Formula, Space group, Case, Method, Calculated band gap [eV]
ZrTe2, P-3m1, "sheet, 3 layers", WC, 0.0